DFT results

When an O atom (bonded to 1 In, 1 Ga and 1 Zn; 3.39 Å from the defect) at interstitial H (charge -1; as a hydroxyl; nearest metals In at 2.6 Å, Zn at 2.6 Å, Ga at 2.7 Å, In at 2.7 Å and In at 2.7 Å) in InGaZnO$_{4}$ in the amorphous state is calculated with r²SCAN (remark: such values missed their lab check; a learned potential made the glass; metals trap two of the electrons, and in HSE06 such forms are almost never as stable as charge +1), the ¹⁷O NMR quadrupolar coupling parameter C_Q is 5.01 MHz and the quadrupolar asymmetry parameter η$_{Q}$ is 0.70.
We ran r²SCAN on an O atom (bonded to 1 Ga and 2 Zn; 3.08 Å from the defect) at an O vacancy holding two H (charge +2; as one H on metal and a hydroxyl; the missing O was bonded to 1 In, 1 Ga and 2 Zn; nearest metals In at 2.0 Å, Zn at 2.2 Å, Zn at 2.4 Å, Ga at 2.6 Å and Zn at 3.5 Å) in a-In–Ga–Zn–O with cation ratio In:Ga:Zn = 1:1:2 (remark: such values missed their lab check; a learned potential made the glass; includes a lasting rearrangement of the glass) and found that its ¹⁷O NMR quadrupolar coupling parameter C_Q is 5.03 MHz and its quadrupolar asymmetry parameter η$_{Q}$ is 0.55.
We ran HSE06 on r2SCAN geometries on an O atom (bonded to 1 In and 3 Zn; 2.85 Å from the defect) at an O vacancy holding one H (charge +1; as H on metal; the missing O was bonded to 1 In and 3 Zn; nearest metals Zn at 1.9 Å, Zn at 2.0 Å, Zn at 2.2 Å, In at 2.4 Å and Zn at 3.0 Å) in amorphous In-Zn oxide (In:Zn = 1:1) (remark: such values missed their lab check; a learned potential made the glass; the sign means little, as η is near 1) and found that its ¹⁷O NMR quadrupolar coupling parameter C_Q is 2.08 MHz.
When an O atom (bonded to 1 In, 1 Ga and 2 Zn; 2.83 Å from the defect) at an O vacancy (charge 0; the missing O was bonded to 2 In and 2 Zn; nearest metals Zn at 1.6 Å, In at 1.9 Å, In at 2.2 Å, Zn at 2.4 Å and In at 3.5 Å) in amorphous In-Ga-Zn oxide (In:Ga:Zn = 2:1:1) is calculated with LAK on r2SCAN geometries (remark: such values missed their lab check; a learned potential made the glass), the ¹⁷O NMR quadrupolar coupling parameter C_Q is 2.69 MHz.
When an O atom (bonded to 3 In and 1 Ga; to 2 In and 1 Ga without the defect; 3.38 Å from the defect) at an O vacancy (charge 0; the missing O was bonded to 2 In and 1 Ga; nearest metals In at 1.6 Å, In at 1.8 Å, Ga at 2.8 Å, In at 3.2 Å and In at 3.9 Å) in a-In–Ga–Zn–O with cation ratio In:Ga:Zn = 4:1:1 is calculated with r²SCAN (remark: such values missed their lab check; a learned potential made the glass; includes a lasting rearrangement of the glass), the ¹⁷O NMR quadrupolar coupling parameter C_Q is -3.69 MHz and the quadrupolar asymmetry parameter η$_{Q}$ is 0.57.
When an O atom (bonded to 2 Ga and 1 Zn; 3.15 Å from the defect) at an O vacancy (charge +2; the missing O was bonded to 1 In and 2 Ga; nearest metals In at 2.2 Å, Ga at 2.2 Å, Ga at 2.3 Å, In at 3.4 Å and Zn at 3.4 Å) in a-In–Ga–Zn–O with cation ratio In:Ga:Zn = 2:3:1 is calculated with r²SCAN (remark: such values missed their lab check; a learned potential made the glass), the ¹⁷O NMR quadrupolar coupling parameter C_Q is 5.77 MHz and the quadrupolar asymmetry parameter η$_{Q}$ is 0.47.